DFT results

Compound & Case & Functional & Remark & Result \\
\hline
gas-phase reaction In(NHtBu)3 → In(NH2)(NHtBu)2 + Me2C=CH2 & - & ωB97M(2)//PBE0-D3(BJ) & not checked against measurements & ΔH‡ (298 K), one step 263.9 kJ mol⁻¹ \\
gas-phase oxidative addition Ir(EtCp) + H2O → IrH(EtCp)(OH) & - & PBE0-D3(BJ)//ωB97X-D3(BJ) & the same calculation in ωB97M-V missed its lab check on activation energies; strong spin-orbit coupling is left out & enthalpic barrier at 298 K from infinitely separated reactants along the singlet reaction path -62.5 kJ mol⁻¹ \\
the gas-phase abstraction Al(CH3CH(CH3)O)(CH3)2 + OH → Al(CH3CH(CH2)O)(CH3)2 + H2O & - & PBE0-D3(BJ)//ωB97X-D3(BJ) & the same calculation in ωB97M-V missed its lab check on activation energies; the saddle lies below the separated products & enthalpy of the doublet transition state relative to the separated reactants at 298 K -98.5 kJ mol⁻¹ \\
the gas-phase silylation Ir(EtCp)(chd) + SiH4 → Ir(SiH3)(chd) + EtCpH & EtCpH: 1-ethylcyclopentadiene, chd: 1,3-cyclohexadiene & r2SCAN-D4//ωB97X-D3(BJ) & not checked against measurements; the saddle lies below the separated products; part of the path wasn't followed, so the barrier may be higher & enthalpic barrier at 298 K from infinitely separated reactants along the singlet reaction path 84.0 kJ mol⁻¹ \\
gas-phase conversion of SiH$_2$Cl$_2$ to SiHCl$_2$OCHO via protonolysis by HCOOH with release of H$_2$ & - & r2SCAN-D4//ωB97X-D3(BJ) & the same calculation in ωB97M-V missed its lab check on activation energies & enthalpic barrier at 298 K from infinitely separated reactants along the singlet reaction path 67.6 kJ mol⁻¹ \\
gas-phase reaction BMe2(OtBu) → BMe2(OH) + Me2C=CH2 & - & r2SCAN-D4//PBE0-D3(BJ) & not checked against measurements & ΔH‡ (298 K), one step 200.6 kJ mol⁻¹ \\
gas-phase reaction Ge2H6 + NH3 → GeH2(GeH3)(NH2) + H2 & - & r2SCAN-D4//PBE0-D3(BJ) & not checked against measurements; the barrier from the reactants' complex may be much higher & one-step barrier height in enthalpy at 298 K with respect to the free reactants 187.0 kJ mol⁻¹ \\
the gas-phase silylation SiH3Cl + SiH4 → Si2H6 + HCl & - & CCSD(T)//ωB97X-D3(BJ) & not checked against measurements & enthalpic barrier at 298 K from infinitely separated reactants along the singlet reaction path 250.5 kJ mol⁻¹ \\
gas-phase reaction Al(CH3CH(CH2)CH3)2(acac) → AlH(CH3CH(CH2)CH3)(acac) + CH3C(CH2)CH3 & acac: acetylacetonate & RPBE//PBE0-D3(BJ) & the same calculation in ωB97M-V missed its lab check on main-group barriers & enthalpy of activation at 298 K for a single step 181.2 kJ mol⁻¹ \\
gas-phase reaction SiH3(NEt2) → SiH4 + EtN=CHMe & - & ωB97M-V//PBE0-D3(BJ) in PySCF & not checked against measurements & ΔH‡ (298 K), one step 297.7 kJ mol⁻¹ \\
gas-phase reaction Ge2H6 + H2O → GeH2(GeH3)(OH) + H2 & - & r2SCAN-D4//PBE0-D3(BJ) & not checked against measurements; the barrier from the reactants' complex may be much higher & one-step barrier height in enthalpy at 298 K with respect to the free reactants 180.6 kJ mol⁻¹ \\
gas-phase reaction Nb(NtBu)(OiPr)3 → Nb(NtBu)(OH)(OiPr)2 + propene & - & r2SCAN-D4//PBE0-D3(BJ) & not checked against measurements & ΔH‡ (298 K), one step 239.9 kJ mol⁻¹ \\
gas-phase reaction MoOCl4 + SiCl(OSiH3)3 → Mo(OSi(OSiH3)3)Cl5 & second reactant: a molecular model of a chloride; surface modeled: silica & r2SCAN-D4//ωB97X-D3(BJ) & not checked against measurements & enthalpic barrier at 298 K from infinitely separated reactants along the singlet reaction path 97.7 kJ mol⁻¹ \\
gas-phase reaction Co(MeCp)2 + NH3 → Co(MeCp)(NH2) + MeCpH & - & ωB97M(2)//PBE0-D3(BJ) & not checked against measurements; the saddle lies below the separated products; far from the other functionals; a ground state's spin is unsure; the products need a change of spin; the barrier from the reactants' complex may be much higher & one-step barrier height in enthalpy at 298 K with respect to the free reactants 172.7 kJ mol⁻¹ \\
the gas-phase reaction Al(N(CH3)2)2(dmap) → Al(CH3N(CH3)CH2CH(CH2)O)(N(CH3)2) + HN(CH3)2 & dmap: 1-dimethylamino-2-propoxide & r2SCAN+rVV10//PBE0-D3(BJ) & the same calculation in ωB97M-V missed its lab check on main-group barriers; the saddle lies below the separated products & enthalpy of activation at 298 K for a single step 206.5 kJ mol⁻¹ \\
gas-phase reaction Ti(NMe2)3(OMe) → TiH(NMe2)3 + HCHO & - & ωB97M(2)//PBE0-D3(BJ) & not checked against measurements; the saddle lies below the separated products & ΔH‡ (298 K), one step 242.3 kJ mol⁻¹ \\